Computed values

Compound & Space group & Case & Functional & Result \\
\hline
InAl2PAs2 & Imm2 & - & mBJ & mh* (harmonic average over directions) 0.295 m_e \\
MoGeSi & I4mm & -3% biaxial strain in the (001) plane & LDA & volume 13 Å^3/atom \\
titanium monofluoride (TiF) & P63mc & P = 10 GPa & GGA-PBE & D(E) averaged from about 0.2 eV below to about 0.2 eV above EF 0.509 states/eV per atom; spin polarisation near the Fermi level -19.82 %; maximum local spin moment 0.460 Bohr magnetons \\
InBSb2 & P-4m2 & +2% (001) biaxial strain & r²SCAN & volume 27 Å^3/atom \\
La2ZnTi3O10 & I-4m2 & +0.8% (110) biaxial strain & PET-OMAD-S (machine-learned potential) & volume 12 Å^3/atom \\
AlB3N4 & P-4m2 & -3% (110) biaxial strain & GGA-PBE & mh* (harmonic average over directions) 0.805 m_e; strain-induced change in total energy 28.09 meV atom⁻¹; average of the two in-plane principal stresses (tension taken as positive) -21.43 GPa \\
CdZnS2 & R3m & - & PET-OMat-S+D3(BJ) (machine-learned potential) & volume 22 Å^3/atom \\
Ag2ZnO2 & P21/c & +1% biaxial strain in the (100) plane & PET-OMat-S (machine-learned potential) & strain-induced change in total energy 0.969 meV atom⁻¹; average of the two in-plane principal stresses (tension taken as positive) 1.046 GPa \\
beta-Si3N4 & P63/m & -2.4% uniaxial strain along [1-100] & GFN1-xTB (tight binding) & mh* (harmonic average over directions) 1.673 m_e; strain-induced change in total energy 4.654 meV atom⁻¹; uniaxial stress (tension positive) -5.382 GPa \\
ordered Sn0.1875Ge0.8125 & P3m1 & - & GFN1-xTB (tight binding) & volume 26 Å^3/atom \\
Pb2TiHfO6 & I4mm & - & MACE-MPA-0 (machine-learned potential) & volume 14 Å^3/atom \\
Pb2AlNbO6 & Pmm2 & - & WC & computed minimum direct band gap 1.576 eV \\
beta′-CdAg & - & - & GGA-PBE & bulk modulus B 75 GPa \\
ordered Sn0.75Ge0.25O & Cm & - & rev-vdW-DF2 & unit-cell parameter a 5.046 Å; b-axis length 4.605 Å; lattice parameter c 23.77 Å; density ρ 5.926 g cm⁻³; nearest-neighbor distance averaged over all atoms 2.107 Å; β angle of the conventional unit cell 90.90 ° \\
K2BiAsSnS6 & P3 & +3% biaxial strain in the (0001) plane & LDA & volume 26 Å^3/atom \\
PtLi3Sn4 & P2/m & - & LDA & D(E) averaged from about 0.2 eV below to about 0.2 eV above EF 0.373 states/eV per atom \\